Ba₂BiPaS₆ (No. 12) by r2SCAN+rVV10 shifted to the HSE06 gap => computed energy difference ΔE (absorption onset minus band gap) 0.08 eV, direct absorption onset at α = 10 μm⁻¹ 2.94 eV, direct absorption coefficient at 589 nm 0.00 per μm, ideal solar cell efficiency η (thickness L = 0.5 μm, direct absorption) 7.5 %
Zr₃Ni₄Bi₄ (No. 121) by r2SCAN shifted to the HSE06 gap => computed energy difference ΔE (absorption onset minus band gap) 0.70 eV, direct absorption onset at α = 10 μm⁻¹ 1.57 eV, direct absorption coefficient at 589 nm 62 per μm, ideal solar cell efficiency η (thickness L = 0.5 μm, direct absorption) 11.6 %
LiAg₂IrF₈ (No. 10) by r2SCAN+rVV10 shifted to the HSE06 gap => computed energy difference ΔE (absorption onset minus band gap) 0.04 eV, direct absorption onset at α = 10 μm⁻¹ 0.72 eV, direct absorption coefficient at 589 nm 1.7 per μm, ideal solar cell efficiency η (thickness L = 0.5 μm, direct absorption) 18.9 %
Ga₂SiS (No. 122) by r2SCAN shifted to the HSE06 gap => computed energy difference ΔE (absorption onset minus band gap) 0.16 eV, direct absorption onset at α = 10 μm⁻¹ 2.68 eV, direct absorption coefficient at 589 nm 0.00 per μm, ideal solar cell efficiency η (thickness L = 0.5 μm, direct absorption) 15.4 %
Ba₂HfOS₃ (No. 71) by r2SCAN shifted to the HSE06 gap => computed energy difference ΔE (absorption onset minus band gap) 0.21 eV, direct absorption onset at α = 10 μm⁻¹ 3.71 eV, direct absorption coefficient at 589 nm 0.00 per μm, ideal solar cell efficiency η (thickness L = 0.5 μm, direct absorption) 5.9 %
Na₂BiSbO₄ (No. 5) by r2SCAN shifted to the HSE06 gap => computed energy difference ΔE (absorption onset minus band gap) 0.28 eV, direct absorption onset at α = 10 μm⁻¹ 3.76 eV, direct absorption coefficient at 589 nm 0.46 per μm, ideal solar cell efficiency η (thickness L = 0.5 μm, direct absorption) 15.0 %
PbBi₂Se₄ (No. 166) by r2SCAN+rVV10 shifted to the HSE06 gap => computed energy difference ΔE (absorption onset minus band gap) 0.55 eV, direct absorption onset at α = 10 μm⁻¹ 1.80 eV, direct absorption coefficient at 589 nm 18 per μm, ideal solar cell efficiency η (thickness L = 0.5 μm, direct absorption) 20.3 %
LiTlOsBr₆ (No. 163) by r2SCAN+rVV10 shifted to the HSE06 gap => computed energy difference ΔE (absorption onset minus band gap) 0.03 eV, direct absorption onset at α = 10 μm⁻¹ 1.52 eV, direct absorption coefficient at 589 nm 3.7 per μm, ideal solar cell efficiency η (thickness L = 0.5 μm, direct absorption) 26.3 %